{"compound": "orthorhombic RbCu2Br3", "space_group": "Cmcm", "method": "r2SCAN+rVV10", "K/G": 2.27, "longitudinal sound velocity vL [km/s]": 2.64, "shear wave velocity [km/s]": 1.39, "Debye velocity [km/s]": 1.55, "θD [K]": 154, "theoretical minimum κL [W/m·K]": 0.33}
{"compound": "rhombohedral Ba6NiPd2Au", "space_group": "R3", "method": "r²SCAN", "remark": "metallic, and in good metals electrons carry most of the heat", "K/G": 2.21, "longitudinal sound velocity vL [km/s]": 2.46, "shear wave velocity [km/s]": 1.31, "Debye velocity [km/s]": 1.46, "θD [K]": 127, "theoretical minimum κL [W/m·K]": 0.24}
{"compound": "one-dimensional long-period superstructure PdCu3", "space_group": "P4/mmm", "method": "r²SCAN", "remark": "metallic, and in good metals electrons carry most of the heat", "K/G": 2.93, "longitudinal sound velocity vL [km/s]": 4.97, "shear wave velocity [km/s]": 2.41, "Debye velocity [km/s]": 2.71, "θD [K]": 348, "theoretical minimum κL [W/m·K]": 1.0, "expt.": "PdCu3 (Fm-3m): Debye temperature 323 K (calorimetric, disordered)"}
{"compound": "Pd6Ge2P", "space_group": "P-62m", "method": "r²SCAN", "remark": "metallic, and in good metals electrons carry most of the heat", "K/G": 3.71, "longitudinal sound velocity vL [km/s]": 4.81, "shear wave velocity [km/s]": 2.14, "Debye velocity [km/s]": 2.42, "θD [K]": 294, "theoretical minimum κL [W/m·K]": 0.84}
{"compound": "L12 VCo3", "method": "r²SCAN", "remark": "metallic, and in good metals electrons carry most of the heat", "K/G": 1.95, "longitudinal sound velocity vL [km/s]": 6.56, "shear wave velocity [km/s]": 3.62, "Debye velocity [km/s]": 4.04, "θD [K]": 543, "theoretical minimum κL [W/m·K]": 1.6}
{"compound": "K4Zn2GeSi", "space_group": "Amm2", "method": "r²SCAN", "K/G": 1.92, "longitudinal sound velocity vL [km/s]": 3.49, "shear wave velocity [km/s]": 1.93, "Debye velocity [km/s]": 2.15, "θD [K]": 205, "theoretical minimum κL [W/m·K]": 0.42}
{"compound": "tetragonal Ta5Fe", "space_group": "P4/mmm", "method": "r²SCAN", "remark": "metallic, and in good metals electrons carry most of the heat", "K/G": 2.92, "longitudinal sound velocity vL [km/s]": 4.30, "shear wave velocity [km/s]": 2.09, "Debye velocity [km/s]": 2.34, "θD [K]": 272, "theoretical minimum κL [W/m·K]": 0.72}
{"compound": "monoclinic La8IrAl2", "space_group": "C2/m", "method": "r²SCAN", "remark": "metallic, and in good metals electrons carry most of the heat", "K/G": 2.72, "longitudinal sound velocity vL [km/s]": 3.08, "shear wave velocity [km/s]": 1.53, "Debye velocity [km/s]": 1.72, "θD [K]": 163, "theoretical minimum κL [W/m·K]": 0.35}
{"compound": "tetragonal YPd2P2", "space_group": "I4/mmm", "method": "r²SCAN", "remark": "metallic, and in good metals electrons carry most of the heat", "K/G": 2.50, "longitudinal sound velocity vL [km/s]": 5.46, "shear wave velocity [km/s]": 2.79, "Debye velocity [km/s]": 3.12, "θD [K]": 366, "theoretical minimum κL [W/m·K]": 0.95}
{"compound": "monoclinic AlTeSe4", "space_group": "P2/m", "method": "r2SCAN+rVV10", "remark": "metallic, and in good metals electrons carry most of the heat", "K/G": 1.65, "longitudinal sound velocity vL [km/s]": 3.41, "shear wave velocity [km/s]": 1.97, "Debye velocity [km/s]": 2.19, "θD [K]": 224, "theoretical minimum κL [W/m·K]": 0.48}
{"compound": "trigonal FrP3O8", "space_group": "P-3", "method": "r²SCAN", "K/G": 1.26, "longitudinal sound velocity vL [km/s]": 4.98, "shear wave velocity [km/s]": 3.09, "Debye velocity [km/s]": 3.41, "θD [K]": 419, "theoretical minimum κL [W/m·K]": 1.1}
{"compound": "monoclinic La5B2O2N4", "space_group": "C2/m", "method": "r²SCAN", "remark": "metallic, and in good metals electrons carry most of the heat", "K/G": 1.85, "longitudinal sound velocity vL [km/s]": 5.88, "shear wave velocity [km/s]": 3.30, "Debye velocity [km/s]": 3.67, "θD [K]": 441, "theoretical minimum κL [W/m·K]": 1.1}
{"compound": "LuB12", "space_group": "Fm-3m", "method": "r²SCAN", "remark": "metallic, and in good metals electrons carry most of the heat", "K/G": 1.07, "longitudinal sound velocity vL [km/s]": 10.1, "shear wave velocity [km/s]": 6.53, "Debye velocity [km/s]": 7.17, "θD [K]": 1071, "theoretical minimum κL [W/m·K]": 3.2, "expt.": "Debye temperature 830 K (diffraction, x-ray)"}
{"compound": "tetragonal Pd2OF2", "space_group": "I41/amd", "method": "r²SCAN", "K/G": 4.89, "longitudinal sound velocity vL [km/s]": 3.77, "shear wave velocity [km/s]": 1.51, "Debye velocity [km/s]": 1.71, "θD [K]": 192, "theoretical minimum κL [W/m·K]": 0.54}
{"compound": "monoclinic CaPb2UO6", "space_group": "P21/c", "method": "r²SCAN", "K/G": 1.49, "longitudinal sound velocity vL [km/s]": 3.49, "shear wave velocity [km/s]": 2.08, "Debye velocity [km/s]": 2.30, "θD [K]": 273, "theoretical minimum κL [W/m·K]": 0.68}
{"compound": "orthorhombic Ba2CaWN4", "space_group": "Fddd", "method": "r²SCAN", "K/G": 2.02, "longitudinal sound velocity vL [km/s]": 4.69, "shear wave velocity [km/s]": 2.56, "Debye velocity [km/s]": 2.85, "θD [K]": 323, "theoretical minimum κL [W/m·K]": 0.79}